Calculations on the reaction Ru(tmm)(CO)3 → RuC7H6O3* (in which the surface's O-H bond parts; Ru(tmm)(CO)3 = tricarbonyl(trimethylenemethane)ruthenium) at a full inhibitor layer of (dimethylamino)trimethylsilane (bound by SiMe3(NMe2) + H* → SiC3H9* + C2H7N; 3.1 per nm²) on hydroxylated m-HfO₂(1̄11) (2.3 terminal OH/nm², 2.3 bridging OH/nm²) (1.31 nm² periodic slab, gas held at 10 Pa) with transition-state theory on HSE06-D3(BJ)//r2SCAN+rVV10 (remark: not checked against measurements; a higher saddle may lie on the way; with estimated vibrations) yield a Arrhenius activation energy of the reaction from the adsorbed state (250 °C) of 3.48 eV, a log10 of the rate constant of the reaction from the adsorbed state in s⁻¹ (250 °C) of -22.1 and a log10 of the forward rate per site in s⁻¹, ignoring the reverse reaction (250 °C) of -32.1.